compound; symmetry; functional; result
Co₃NiRu₂Ta₂; #12; HSE06 hybrid DFT; "electronic DOS in a window of about ±0.2 eV centered on the Fermi energy 0.364 states/eV per atom; isotropic shear modulus μ (Hill approximation) 148.1 GPa; polycrystalline Young's modulus (Hill) 377.1 GPa; Poisson's ratio from the Hill-averaged bulk and shear moduli 0.273; longitudinal wave velocity of the polycrystalline aggregate 6.020 km/s; transverse acoustic velocity v_T in polycrystalline form 3.362 km/s"
ReSe₃TeW; #156; HSE06+D3(BJ); calculated VBM–CBM gap 0.00 eV
La2CdPbO4Br2; Amm2; GGA-PBEsol; bulk elastic modulus 28 GPa
LiPdZr₄; #123; r2SCAN meta-GGA; mean atomic volume 20.7 Å3/atom